According to DFT-r2SCAN, Y7Ir2S2 (space group Imm2, orthorhombic) has an ε2 at 3 eV excluding the intraband (Drude) term of 9.3 and an ε2 at 5 eV excluding the intraband (Drude) term of 7.5.
According to DFT-r2SCAN, SrCaAu4In2 (space group R-3m) has an ε2 at 3 eV excluding the intraband (Drude) term of 5.1 and an ε2 at 5 eV excluding the intraband (Drude) term of 4.8.